DFT results

| formula | space group | theory | formation energy of a compound per Ga atom by the RPA [eV] |
|---|---|---|---|
| trigonal Fe2 Ga3 | P-3m1 | derived from the RPA on formation and cohesion (on r²SCAN's orbitals) | -0.31 |